Simulation summary

Task: estimate the MACE-MPA-0 (machine-learned potential) result for AgAuGa2O4 (P-6m2).
Answer: wavenumber of the lowest-lying optical phonon at the Brillouin zone centre (negative if imaginary) 50.18 1/cm

Q: What does rev-vdW-DF2 give for ordered MoS0.75Se0.75Te0.5 (P3m1)?
A: The formation energy from the elements is -0.66 eV/atom.

Task: estimate the DFT (PBE) result for rock-salt HfC (Fm-3m) (-3% uniaxial strain along [001]).
Answer: wavenumber of the lowest-lying optical phonon at the Brillouin zone centre (negative if imaginary) 408.4 1/cm

Task: estimate the DFT-LDA result for Sc2O3 (R-3) (at 4 GPa) (remark: doubtful: it includes the strain energy of another functional's geometry).
Answer: ΔH relative to R-3c 73.29 meV atom⁻¹

Q: What does DFT (PBEsol) give for GeSn4C (P3m1)?
A: The formation energy from the elements is 0.53 eV/atom.

Task: estimate the PET-OMAD-S (machine-learned potential) result for MoPN3 (Amm2).
Answer: bulk modulus B0 201 GPa

Task: estimate the DFT (PBEsol) result for Li2Sn (Fm-3m) (on the lattice of Mg2Sn).
Answer: calculated bandgap 0.00 eV

Q: What does DFT (PBEsol) give for La2O2Se (P-3m1) (+1% biaxial strain in the (10-10) plane)?
A: The wavenumber of the lowest-lying optical phonon at the Brillouin zone centre (negative if imaginary) is 101.7 1/cm, the mean clamped-ion dielectric constant is 5.736 and the polarization-averaged long-wavelength refractive index is 2.395.

Task: estimate the revPBE result for ordered Hf0.25Ti0.75O2 (C222) (uniaxial [100] strain of +2.25%).
Answer: CBM effective mass 0.70 m_0

Q: What does PBE+D3(BJ) give for Hg2ZnS3 (C2) (using the Hg2ZnSe3 cell parameters)?
A: The calculated Eg^dir is 1.395 eV.

Task: estimate the DFT (PBEsol) result for Pb2TiSnO6 (I4mm) (remark: without LO-TO splitting).
Answer: highest optical phonon frequency at Γ 780 1/cm

Q: What does revPBE give for Pt2Ag2AlAs (P4mm)?
A: The electronic DOS in a window of about ±0.2 eV centered on the Fermi energy is 0.542 states/eV per atom.

Task: estimate the DFT (PBE) result for In5AsSb4 (Imm2).
Answer: formation energy from the elements -0.14 eV/atom

Q: What does AM05 give for antiperovskite Mn3ZnC (Pm-3m) (spins ferromagnetic)?
A: The formation energy from the elements is -0.03 eV/atom.

Q: What does r2SCAN meta-GGA give for ordered Mg0.25Cd0.5Zn0.25S (Cm)?
A: The CBM effective mass is 0.20 m_0.

Task: estimate the GFN1-xTB (tight binding) result for ordered Si0.5Ge0.5 (Imm2) (+1% (001) biaxial strain).
Answer: average volume per atom 23.4 Å3/atom